crystal  symmetry  functional  reflectance trough wavelength [nm]  R<sub>min</sub> at the reflectivity dip [%]
Y<sub>5</sub>NS<sub>5</sub>  No. 12  r2SCAN  570  6
IrNb4S8  P63/mmc  r2SCAN  720  34
NiBa<sub>2</sub>Si<sub>3</sub>  No. 189  r2SCAN  600  32
AlCu<sub>2</sub>Sc<sub>2</sub>  No. 127  r2SCAN  630  51
Sr3BiS4  I4/mmm  r2SCAN+rVV10  510  8
Y<sub>5</sub>SbTe<sub>4</sub>  No. 139  r2SCAN+rVV10  580  20
ZnRh<sub>6</sub>Ti<sub>5</sub>  No. 71  r2SCAN  630  46
K3Pd3As2  R-3m  r2SCAN+rVV10  500  14
ordered BaPt<sub>2</sub>Ga<sub>1.5</sub>Al<sub>0.5</sub>  No. 115  r2SCAN  400  38
Ni<sub>2</sub>MoB<sub>4</sub>  No. 71  r2SCAN  560  45
UGeSe  No. 139  r2SCAN  480  32
Ir<sub>7</sub>Mg<sub>4</sub>Sb<sub>6</sub>  No. 229  r2SCAN  480  44